Computed values

- BaCa2Ag intermetallic (space group Cmcm, No. 63): r²SCAN mean Bader basin volume V_Bader of Ba 39.4 Å3, mean Bader basin volume V_Bader of Ca 29.7 Å3, mean Bader basin volume V_Bader of Ag 57.5 Å3
- barium rhodium arsenide (BaRh4As12) (space group Im-3, No. 204): r²SCAN shear modulus G 70.8 GPa, Young's modulus 177 GPa, Poisson coefficient 0.25, calculated density 7.49 g/cm³, bulk modulus of elasticity 118 GPa, universal anisotropy factor AU 0.03
- SrPdZn2Al intermetallic (space group Imm2, No. 44): r²SCAN lightness in the CIE L*a*b* color space 91, a* (CIELAB colour) -1, b* coordinate in CIELAB colour space 6, colour coordinate C* (CIELAB) 7
- Zr3TaV8 intermetallic (space group R3m, No. 160): r²SCAN Drude plasma frequency 2.53 eV, r.m.s. Fermi speed 1.60 ×10⁵ m/s, ρλ 13.9 ×10⁻¹⁶ Ω m², lowest free-carrier plasma energy 2.05 eV, maximum plasma frequency 2.73 eV, ρλ along the most favorable axis 12.4 ×10⁻¹⁶ Ω m²
- thallium nickel fluoride (TlNiF6) (space group P-1, No. 2): r2SCAN+U dNN(Ni–F) 1.81 Å, dNN(Tl–F) 2.08 Å
- CaIrZn4 intermetallic (space group Pmma, No. 51): r²SCAN stiffness matrix element C44 31.1 GPa, stiffness matrix element C55 31.6 GPa, stiffness matrix element C66 44.0 GPa
- hafnium aluminum tin nitride (Hf4AlSnN2) (space group P-6m2, No. 187): r²SCAN E_f -1.13 eV per atom
- C6H16In2N2Se5 (space group C2/c): r2SCAN+rVV10 nitrogen 2p occupation number per atom 3.9, normalized first moment of the occupied N 2p projected density of states about the VBM -8.66 eV, hydrogen 1s occupation number per atom 0.6, normalized first moment of the occupied H 1s projected density of states about the VBM -6.47 eV, indium 5s occupation number per atom 1.0, normalized first moment of the occupied In 5s projected density of states about the VBM -5.45 eV
- zinc manganese bromide (Zn2MnBr6) (space group Ibam, No. 72): r2SCAN+U+rVV10 maximum integrated spin magnetization within an atomic sphere 4.45 Bohr magnetons
- Re2K3OBr10 (space group I422, No. 97): r2SCAN+rVV10 B/G 1.91, vl 2.72 km s⁻¹, speed of sound (transverse waves) 1.51 km s⁻¹, mean acoustic wave velocity 1.68 km s⁻¹, Debye characteristic temperature 162 K, lower limit of lattice thermal conductivity 0.34 W m-1 K-1
- cobalt silicide (Co3Si4) (space group C2/m, No. 12): r²SCAN shear modulus G 77.4 GPa, Young's modulus 202 GPa, Poisson coefficient 0.30, calculated density 5.54 g/cm³, bulk modulus of elasticity 171 GPa, universal anisotropy factor AU 0.43
- 312 MAX phase SnTi3C2: r²SCAN stiffness matrix element C11 352 GPa, stiffness matrix element C12 94.4 GPa, stiffness matrix element C13 81.4 GPa, stiffness matrix element C33 318 GPa, stiffness matrix element C44 116 GPa